First-principles data

We ran r2SCAN molecular dynamics on one impact of a neutral 75 eV Ar atom on bare Si(100), with buckled dimers (p(2×2)) (incident along the normal, on a line that passes 1.79 Å from Si at the top and 0.84 Å from Si 1.4 Å below the top, slab at 0 K, depths below the host's highest atom, negative above it) (remark: one trajectory, not a mean) and found that its slab KE at t = 21.9 fs is 6.25 eV, its slab KE at t = 22.8 fs is 9.65 eV, its slab KE at t = 67.4 fs is 39.22 eV, its slab KE at t = 218.9 fs is 17.70 eV, its slab KE at t = 389.9 fs is 12.97 eV and its slab KE at t = 503.9 fs is 13.16 eV. When a single Ga-for-Ti substitution 5.1 Å under the mixed Si–Ti termination of TiSi(210) (in the b < c < a setting) is calculated with RPBE on rescaled rev-vdW-DF2 geometries (remark: the same calculation in rev-vdW-DF2 missed its lab check on pure metals), the substitutional impurity formation energy (μ_Ga set by gaseous GaH3 minus 3/2 H2, μ_Ti by bulk solid Ti) is 2.29 eV. We ran r2SCAN+rVV10 on the reaction Si-O + NH3 → Si-NH2 + H-O of one molecule with one Si-O bond in amorphous HfSiO4 (at one 1.62 Å bond picked as typical, with the attacked Si bonded to 4 O, and the leaving O to 2 Si at an angle of 133° to the bond) (remark: not checked against measurements; a learned potential made the glass; other bonds change too; the search is unsure in glasses with a metal) and found that its pre-reaction complex (PRC) formation energy from the free gas molecule and the empty glass host is -0.79 eV. We ran r²SCAN on defect complex of Sn_Ga and F near the interface of amorphous HfO2 on amorphous InGaZnO4 (distance from interface 1 into the amorphous InGaZnO4: 1.1 Å) (remark: one site in one model; a lower state of another sort isn't counted; the passivant doesn't stay bonded at the defect; includes a wider rearrangement of the stack; not checked against measurements) and found that its binding energy Eb referenced to an isolated F atom, positive for a bound state, for the Fermi level at the valence band maximum of amorphous InGaZnO4 is 3.60 eV. When a Ca substitutional on In (CaIn) in In3AlAs4 (P-43m) (atomically ordered alloy) is calculated with DD-RSH-CAM (remark: spin-orbit coupling matters here, and is left out; may be too deep; this method missed its lab check), the (0/-) charge transition level above the VBM is 0.08 eV and the (0/-) charge transition level below the CBM is 1.07 eV. When one impact of a neutral 50 eV Ar atom on fluorinated monoclinic HfO2(-111), with 18.3 F per nm², after adding 6.1 HF per nm² (impacting along the normal, with in-plane distances of 1.12 Å from H (2.2 Å below the surface top) and 0.58 Å from O (2.9 Å below the surface top), at 0 K) is calculated with PBEsol molecular dynamics (remark: not checked against measurements; one trajectory, not a mean), the maximum depth d_max of Ar below the topmost host atom (negative above it) is 3.85 Å and the maximum recoil energy of any slab atom is 22.52 eV. When the band of the C-C stretch of CH3 bonded to C (mixed with the N-C stretch of CH2 bonded to C and N; rock of CH3 bonded to C; the lower in wavenumber of 2 such; 3 modes per cell) at the reacting site after the step N-H* + Hf(NEtMe)4 → N-Hf(NEtMe)3* + HNEtMe on (10-10) surface of AlN with one NH2 group bonded to each outermost aluminum and one hydrogen atom to each outermost nitrogen (supercell cross-section 0.9 nm²) is calculated with PBEsol (remark: the product may have lower forms), the intensity-weighted band center in the harmonic approximation is 868 cm^-1. When the O-Si pair (O_i–Si_La) in A-type lanthanum sesquioxide (charge 0, spin 1/2, about C1 symmetry, nucleus: La with 7 O at 2.35 to 2.74 Å, 2.64 Å from the atom with the most spin, mean of 2 alike) is calculated with DD-PBE0 on HSE06 geometries (remark: this charge is never the stable one), the net spin within the atom's Voronoi cell is -0.003 electrons. We ran r²SCAN on the H-Zr pair (H_i–Zr_Si) in quartz (silicon(IV) oxide) (P3_221) (spin magnetic moments of 1 and 0 μB in charge states 0 and -1, respectively, metastable in charge state -1) (remark: one charge is never the lowest (negative U); one vibration describes it poorly; such barriers missed their lab check, and real ones can be far lower) and found that its ΔEb for electron capture, q = 0 (classical, from potential energy curves along the configuration coordinate) is 0.19 eV, its activation barrier for capture of an electron at charge 0, Marcus model is 0.05 eV, its classical thermal barrier for hole capture from the 1D configuration-coordinate model, starting charge state -1 is 1.72 eV and its Marcus hole-capture barrier, q = -1 is 0.36 eV. When an O atom (bonded to 3 In; 3.07 Å from the defect) at an O vacancy (charge +2; the missing O was bonded to 3 In and 1 Zn; nearest metals Zn at 2.1 Å, In at 2.4 Å, In at 2.5 Å, In at 3.0 Å and Zn at 3.7 Å) in amorphous oxide of In and Zn in the atomic ratio 2:1 is calculated with r²SCAN (remark: not checked against measurements; a learned potential made the glass; includes a lasting rearrangement of the glass; without the cell's charged background, about 0.2 eV higher per unit of positive charge; with the core hole its sign may differ), the initial-state contribution to the O 1s binding energy shift from the average over O atoms in the defect-free film is -0.04 eV and the initial-state chemical shift of the O 1s XPS binding energy from the same atom's defect-free value is 0.35 eV. When C on O's site next to N on O's site in monoclinic ZrO2 (P21/c) (charge +2, spin 1/2, on the O site with 3 Zr at a mean 2.09 Å and the O site with 3 Zr at a mean 2.09 Å, about C1 symmetry) is calculated with r2SCAN on HSE06 geometries, the sum of C atomic spin populations is 0.37 electrons, the sum of N atomic spin populations is 0.20 electrons, the sum of O atomic spin populations is 0.15 electrons and the sum of Zr atomic spin populations is 0.28 electrons. When an O atom (bonded to 2 In and 2 Zn; to 2 In and 1 Zn without the defect; 3.96 Å from the defect) at an O vacancy (charge +2; the missing O was bonded to 1 In, 1 Ga and 2 Zn; nearest metals Zn at 2.2 Å, Zn at 2.4 Å, Ga at 2.5 Å, In at 2.6 Å and Ga at 3.5 Å) in InGaZnO4 (amorphous) is calculated with HSE06 on r2SCAN geometries (remark: such values missed their lab check; a learned potential made the glass), the ¹⁷O C_Q is -3.66 MHz.